Compound & Symmetry & Theory & Result \\
\hline
HfTiSn intermetallic & I4mm & PBEsol & density of states within about 0.2 eV of the Fermi level 0.800 states/eV per atom; mean Fermi velocity 2.299 10⁵ m/s; elastic constant C11 136.6 GPa; elastic constant C12 140.3 GPa; elastic constant C13 87.28 GPa; elastic constant C33 193.1 GPa \\
TaAl intermetallic & P6$_{3}$/mmc & WC & density of states within about 0.2 eV of the Fermi level 0.485 states/eV per atom; mean Fermi velocity 5.856 10⁵ m/s \\
Y3AlN & Pm-3m & TM & density of states within about 0.2 eV of the Fermi level 0.406 states/eV per atom \\
Nb$_{2}$Mo$_{3}$ intermetallic & R$\bar{3}$m & r²SCAN+D3(BJ) & density of states within about 0.2 eV of the Fermi level 0.533 states/eV per atom \\